Compound & System & Functional & Remark & Result \\
\hline
m-HfO2 & F–N defect pair (F_O–N_O), charge +1, spin 1/2, on the O site with 3 Hf at a mean 2.08 Å and the O site with 3 Hf at a mean 2.08 Å, about C1 symmetry, nucleus: O with 3 Hf at 2.03 to 2.15 Å, 2.72 Å from the atom with the most spin & DFT-HSE06 & this charge is never the stable one & atomic p spin population ρ_p (PAW sphere) 0.036 electrons \\
H:Ge(001)-2×1 & band of the wag of GeH2 bonded to two Ge (mixed with the twist of GeH2 bonded to two Ge; 2 modes per cell) at the reacting site before the step H* + H* → H2(g) (with both atoms from the first of two neighbouring top atoms that aren't dimerised (GeH-H and GeH-H); each site atom also has an outer H), lateral cell size 2.6 nm² & DFT-PBEsol & not checked against measurements; rough, from few k-points & I_IR per cell (in-plane, x + y) 1800 km/mol \\